First-principles data

Within DFT (PBEsol), cubic Mg2 O4 Ti1 [Fd-3m] (on the lattice of Mg2SiO4) is found to have a static relative permittivity of 8.2. Experiment gives unstrained Mg2 O4 Ti1 (Fd-3m) a static permittivity of 16 (ceramic).

Within DFT (PBE), trigonal ordered Al0.5Ga0.5N [P3m1] is found to have a static relative permittivity of 9.7.

Within DFT-LDA, trigonal ordered Mg0.5Zn0.5O [P3m1] (+1.5% biaxial strain in the (0001) plane) is found to have a static relative permittivity of 7.5.

cubic perovskite CsCaF3 (+3.38% shear strain between [110] and [001]) was studied in DFT (PBE), where its static relative permittivity equals 9.7.